Calculations on Si on Zr's site next to Si on Zr's site in monoclinic ZrO2 in P21/c (charge -1, spin 1/2, about C1 symmetry, nucleus: Zr with 7 O at 2.07 to 2.26 Å, 3.37 Å from the atom with the most spin) with r²SCAN on HSE06 geometries (remark: hardly checked against measurements for such a metal; this charge is never the stable one; much of the isotropic part may be the PAW potential's error; the isotropic part is numerically unsure by about 3 MHz; the orbital term is left out, and may be large; the isotropic part lacks core polarization; in a test radical the isotropic part was over 25% off the all-electron value) yield a ⁹¹Zr isotropic hyperfine coupling constant of 18.7 MHz.
Calculations on the F–Ga complex (F_O–Ga_Hf) in ordered Hf0.5Zr0.5O2 in Pc (polar orthorhombic phase, Hf and Zr in alternate (001) planes, charge -1, spin 1/2, on the O site with 2 Hf and 1 Zr at a mean 2.11 Å, about C1 symmetry, nucleus: Zr with 7 O at 2.01 to 2.30 Å, 3.45 Å from the atom with the most spin) with DD-PBE0 on HSE06 geometries (remark: this charge is never the stable one; the isotropic part is numerically unsure by about 3 MHz; the isotropic part lacks core polarization) yield a ⁹¹Zr isotropic hyperfine coupling constant of -2.46 MHz.